* the reaction CH3O* → CH3* + O* on Si/Ti-terminated Ti5Si3(0001): harmonic transition-state theory on r2SCAN+rVV10//rev-vdW-DF2 (remark: the same calculation in rev-vdW-DF2 missed its lab check on barriers; run without spin, with rev-vdW-DF2's change with spin added; the program warned about an electronic state) 200 °C forward rate constant, log10(k/s⁻¹) 3.6, 300 °C forward rate constant, log10(k/s⁻¹) 5.3, 400 °C forward rate constant, log10(k/s⁻¹) 6.6
* SiBr$_3$I_ads → SiBr$_2$I_ads + Br_ads on silicon-terminated NbSi$_2$(10-12): r2SCAN+rVV10//rev-vdW-DF2 (remark: not checked against measurements) surface reaction energy ΔE, each adsorbate in its own cell -1.56 eV
* ruthenium thermal ALD on the Ru(10-15) surface by alternating Ru(DMBD)(CO)$_3$ and HCOOH pulses, doses: 10 Pa for 2 s then 100 Pa for 10 s, with 5 s purges, dmbd: 2,3-dimethylbutadiene: a mean-field microkinetic model on optB88-vdW//rev-vdW-DF2 (worse than guessing on published processes) (remark: this model missed its lab check; every site acts as a step edge in the model; the model has no sink for the precursor's carbon, so any that stays limits growth; no growth of Ru, with solid C favoured; that may be false, as this functional puts deposition too far uphill) net Ru GPC at 100 °C 0.00 atoms/nm²
* SiO$_2$(101) (α-cristobalite, single SiOH: 4.9 nm⁻²), C atom (in C10H29N4Ta; bonded to 3 H and N; one of 6 alike) of reacted Ta(NtBu)(NMe2)3 (turned into C10H29N4Ta (with H2 from the slab, on O)), 0.61 nm⁻² coverage: HSE06 ΔSCF on r2SCAN+rVV10 geometries (remark: its lab check passed, but had no case like this; other products may be lower) C 1s BE (vs. E$_{vac}$ of the adsorbate-free surface, one-point calibration to experiment) 291.63 eV
* gas-phase W(CO)$_4$(OH$_2$) fragmentation yielding W(CO)$_4$ and H$_2$O: ωB97M-V//ωB97X-D3(BJ) (remark: not checked against measurements) bond strength (BDE, 0 K) 1.15 eV
* amorphous InGaZnO$_4$, O atom (bonded to 2 In and 1 Zn; to 2 In and 2 Zn without the defect; 1.79 Å from the defect) at an O vacancy (charge 0; the missing O was bonded to 3 In and 1 Ga; nearest metals In at 1.9 Å, In at 2.0 Å, In at 2.5 Å, Ga at 2.5 Å and Ga at 2.9 Å): HSE06 on r2SCAN geometries (remark: such values missed their lab check; a learned potential made the glass) ¹⁷O quadrupole coupling C_Q (eQV_zz/h) 4.58 MHz
* monoclinic Ga2 O3 (C2/m), β-Ga₂O₃ prototype, setting b < c < a, β = 104°, shear in the (100)[00-1] slip system, other σ$_{ij}$ = 0: PBEsol τ$_{true}$ at shear strain γ = 1.4% 1.04 GPa, τ$_{true}$ at shear strain γ = 3.5% 2.61 GPa, τ$_{true}$ at shear strain γ = 7% 5.22 GPa, τ$_{true}$ at shear strain γ = 10.5% 7.78 GPa, τ$_{true}$ at shear strain γ = 14% 10.2 GPa, τ$_{true}$ at shear strain γ = 17.5% 12.5 GPa
* orthorhombic Ge3 Ir2 Lu3 (Cmcm), r2SCAN-optimized geometry with lattice parameters a < b < c: LAK + Boltzmann transport with a constant mean free path (remark: the same calculation in r2SCAN missed its lab check; the mean Hall coefficient's sign depends on the scattering that is assumed; so anisotropic that a polycrystal's value can lie far from the mean) normal Hall coefficient at 295 K (low field along a, negative for n-type conduction) -7.91 ×10⁻¹⁰ m³/C, weak-field ordinary Hall coefficient at 295 K with the magnetic field along the b axis 0.914 ×10⁻¹⁰ m³/C, ordinary part of the weak-field Hall coefficient at 295 K for H//c (R$_H$ < 0 if electron-like) 2.19 ×10⁻¹⁰ m³/C, direction-averaged ordinary low-field Hall coefficient R$_H$ at 295 K (negative for electrons) -1.60 ×10⁻¹⁰ m³/C
* monoclinic ZrO$_2$ (P2$_1$/c), fluorine interstitial defect (F$_{i}$), N↑ − N↓ equivalent to 1 μB at q = 0 and 0 μB at q = -1, higher-lying local minimum at q = -1: DD-r2SCAN (remark: such values missed their lab check) vertical photoluminescence energy for electron capture at charge 0 2.02 eV, vertical photoionization energy for electron emission from charge state -1 5.47 eV
* reaction Sc(Cp)* → Sc* + (Cp)* on Al/Sc-terminated Al3Sc(111): harmonic transition-state theory on rev-vdW-DF2 (remark: this method missed its lab check on barriers; a much lower path may exist; DFT didn't follow the whole path) 200 °C forward rate constant, log10(k/s⁻¹) -6.9, 300 °C forward rate constant, log10(k/s⁻¹) -3.5, 400 °C forward rate constant, log10(k/s⁻¹) -1.1, log10 of the reverse rate constant in s⁻¹ at 300 °C, per site at unit coverages 7.2
* the reaction N2H4* → 2 NH2* on Mo(110) precovered with 7.1 F per nm², 1.12 nm² cell: harmonic transition-state theory on rev-vdW-DF2 (remark: this method missed its lab check on clean surfaces' barriers; the layer rearranges into a higher form than its reference, and a lower one may exist) 200 °C forward rate constant, log10(k/s⁻¹) 9.3, 300 °C forward rate constant, log10(k/s⁻¹) 10.1, 400 °C forward rate constant, log10(k/s⁻¹) 10.7, log10 of the reverse rate constant in s⁻¹ at 300 °C, per site at unit coverages -8.5
* HCN* on CN-precovered Rh(111), 2.0 CN nm⁻², A = 1.01 nm²: rev-vdW-DF2 net Bader charge of the adsorbate -0.44 e, change in surface work function after adsorption -0.16 eV, highest unscaled harmonic adsorbate frequency ω$_{max}$ 2990 1/cm